{"compound": "In dangling bond (backed by two P and one O) with added OH near the interface of HfO2 on In-terminated InP(001)", "system": "1.0 Å into the InP from interface 2, the lower cation-terminated (001) face of InP against HfO2", "method": "r2SCAN", "remark": "one site in one model; the passivant also bonds to other atoms; its depth differs with its charge; this method missed its lab check", "O–H bond length in charge state 0 [angstrom]": 0.965, "harmonic O-H bond-stretching frequency, q = 0 [cm-1]": 3750, "anharmonic O-H stretch wavenumber, charge state 0 [cm-1]": 3573, "harmonic ω(O-D) at charge state 0 [cm-1]": 2730, "anharmonic O-deuterium stretching vibrational frequency in the 0 charge state [cm-1]": 2636}
{"compound": "amorphous gallium-zinc oxide (2:1 Ga:Zn)", "system": "O atom (neighbours Ga at 1.86 Å (which has 4 O), Ga at 1.87 Å (4 O), Zn at 1.98 Å (4 O); 2.4 Å from the defect) at an O vacancy (charge +2; the missing O was bonded to 2 Ga and 1 Zn; nearest metals Zn at 1.7 Å, Ga at 2.2 Å, Ga at 2.6 Å, Ga at 3.1 Å and Zn at 3.1 Å)", "method": "r2SCAN with a full core hole", "remark": "such values missed their lab check; a learned potential made the glass; includes a lasting rearrangement of the glass", "O K-edge onset energy relative to that of the same atom in the defect-free cell [eV]": 0.33, "ΔE_centroid (O K-edge XAS, relative to the same atom without the defect) [eV]": -0.43}
{"compound": "a-Ga2O3", "system": "O atom (neighbours Ga at 1.91 Å (which has 4 O), Ga at 1.93 Å (5 O), Ga at 2.24 Å (5 O), Ga at 2.27 Å (5 O); 1.55 Å from the defect) at an O vacancy (charge +2; the missing O was bonded to 3 Ga; nearest metals Ga at 1.7 Å, Ga at 2.0 Å, Ga at 2.8 Å, Ga at 3.3 Å and Ga at 3.3 Å), 1 eV broadening, energy scale calibrated to ZnO's measured peak", "method": "LAK with a full core hole on r2SCAN geometries", "remark": "such values missed their lab check; a learned potential made the glass; includes a lasting rearrangement of the glass", "O K-edge onset energy (σ = 0.25 Mb) [eV]": 532.21, "centroid energy of the O K-edge absorption spectrum between 528 and 548 eV [eV]": 538.47, "photon energy of the 1st of 2 absorption maxima at the oxygen K edge [eV]": 533.4, "hν at the 2nd of 2 O K-edge absorption maxima [eV]": 540.4}
{"compound": "Ru(0001)-p(2×2)-O (θ = 1/4, hcp sites)", "system": "C atom (in a molecule with no bond to the surface; bonded to 3 H and Si; C-Si 1.87 Å) of intact adsorbed SiMe3(OEt), coverage 0.99 per nm²", "method": "r2SCAN on r2SCAN+rVV10 geometries", "ground-state Bader charge of C [e]": -0.77, "Bader atomic charge q(C) in the core-hole final state, hole charge counted [e]": -1.46, "change in adsorbate Bader electron population from the ground state to the core-hole state (overestimates electron transfer)": 0.34}
{"compound": "reaction AlH(EtCp)* → Al(EtCp)* + H* on Al/Ru-terminated RuAl(110)", "method": "optB88-vdW//rev-vdW-DF2", "remark": "this method puts whole depositions too far uphill; an adsorbate's ring lies on the surface, and has nearly left its metal", "ΔE of reaction with adsorbates at infinite separation [eV]": -0.13}
{"compound": "gaseous Ca(O2CH)2", "system": "name: bis(formato)calcium", "method": "binary-encounter-Bethe (BEB) theory on Hartree-Fock orbitals with an ωB97M-V threshold", "remark": "not checked against measurements", "Maxwellian EII rate coefficient at kT_e = 2 eV [m³/s]": 1.1e-16}
{"compound": "orthorhombic Hf0.5Zr0.5O2(100) film on an amorphous SiO2 substrate", "system": "O atom (bonded to 1 Si at 1.63 Å, 1 Zr at 2.15 Å and 1 Hf at 2.24 Å; 2.8 Å from the defect's centre; at the interface) at an O vacancy (charge -2; 0.4 Å into the orthorhombic Hf0.5Zr0.5O2 from the interface) in a stack", "method": "r2SCAN ΔSCF on HSE06 geometries", "remark": "atoms' shifts narrowly missed their lab check; one small model of the interface; the alloy is an ordered stand-in", "O 1s CLS vs. the same atom with the defect absent [eV]": -2.68}
{"compound": "initial intermediate of the aqueous cleavage of the Sn-O bond in Sn(OH)3-OSn(OH)3, a cluster model for SnO2, by H2O2 with its O-O bond intact", "system": "3 further explicit waters, etchant at 1 mol/L, a path on which the metal first binds the new group; at this point: with the bond whole and a new group other than water on the metal", "method": "ωB97M-V/SMD//B3LYP-D4", "Sn–O(leaving group) Wiberg bond index": 0.38}